Ir5YZr4 in P4/mmm, No. 123 by DFT (r2SCAN) -> ε2 at 0.5 eV excluding the intraband (Drude) term 83, ε2 at 0.75 eV excluding the intraband (Drude) term 62, ε2 at 1 eV excluding the intraband (Drude) term 32, ε2 at 1.25 eV excluding the intraband (Drude) term 22, ε2 at 1.5 eV excluding the intraband (Drude) term 18, ε2 at 2 eV excluding the intraband (Drude) term 11
Ba3Ga3TaSi2O14 (BTGS) in P321, No. 150 by DFT (r2SCAN) -> stiffness matrix element C11 153 GPa, stiffness matrix element C12 65.3 GPa, stiffness matrix element C13 76.0 GPa, stiffness matrix element C33 174 GPa, stiffness matrix element C44 58.6 GPa, stiffness matrix element C14 -4.3 GPa
AlIn2MnS6 in C2/c, No. 15 by DFT (r2SCAN) -> spacing between the uppermost valence band and the next one of like spin 0.00 eV
ScUO4 in P21/c by r2SCAN+U -> stiffness matrix element C46 -34.3 GPa
La2PaRb2Se6 in C2/m, No. 12 by r2SCAN+rVV10 -> distance to the convex hull 33 meV/atom, atomization energy per atom 4.96 eV atom⁻¹, mass per unit volume 4.88 g/cm^3, formation energy with SOC -1.947 eV atom⁻¹
RbCuCoSe3 in P21/m by DFT (r2SCAN) -> Se 4p PDOS per atom integrated over occupied states 4.7, DOS-weighted average of E − EF over occupied Se 4p states -3.15 eV
Cl6CsMnRh in P312, No. 149 by r2SCAN+U+rVV10 -> distance to the convex hull 50 meV/atom, mass per unit volume 3.11 g/cm^3
In3RhTi4 in P4/mmm, No. 123 by DFT (r2SCAN) -> magnetic moment per atom 0.00 μB per atom
AgBa2Rh in Amm2, No. 38 by DFT (r2SCAN) -> Ba 5p PDOS per atom integrated over occupied states 6.0, DOS-weighted average of E − EF over occupied Ba 5p states -13.79 eV, Rh 4d PDOS per atom integrated over occupied states 9.0, DOS-weighted average of E − EF over occupied Rh 4d states -1.12 eV, Ag 4d PDOS per atom integrated over occupied states 9.9, DOS-weighted average of E − EF over occupied Ag 4d states -4.88 eV
Na2YPaTe4 in P2/m by r2SCAN+rVV10 -> Fermi-level DOS including spin-orbit effects 0.32 per eV per atom
N2OZr2 in Cc, No. 9 by DFT (r2SCAN) -> energy offset between the first and second valence bands 0.33 eV
Br15La10Ru2 in P-1, No. 2 by r2SCAN+rVV10 -> shortest La–Ru distance 2.75 Å, shortest La–Br distance 3.01 Å
AcGaF6 in R-3m by hybrid DFT (HSE06) -> theoretical minimum vertical gap between the valence and conduction bands 8.61 eV, theoretical band gap including spin-orbit coupling 8.61 eV, theoretical spin-orbit-corrected direct band-gap energy 8.61 eV
Bi2Ti5 in C2/m, No. 12 by DFT (r2SCAN) (remark: metallic, and in good metals electrons carry most of the heat) -> Pugh ratio (K/G) 1.80, longitudinal wave velocity 4.75 km/s, transverse sound velocity 2.68 km/s, vm 2.98 km/s, TD 333 K, minimum lattice contribution to the thermal conductivity 0.79 W/m·K
Ba3Mg2Sr2 in R-3m, No. 166 by DFT (r2SCAN) -> volume dependence of the magnetic moment, ∂ln m/∂ln V 0.57, bulk modulus under hydrostatic loading 13.0 GPa
Sr2AgAu3Sb4 in P-4m2 by r2SCAN+rVV10 -> reflectance at a wavelength of 450 nm 47 %, reflectance at a wavelength of 550 nm 46 %, reflectance at a wavelength of 633 nm 43 %, reflectance at a wavelength of 650 nm 43 %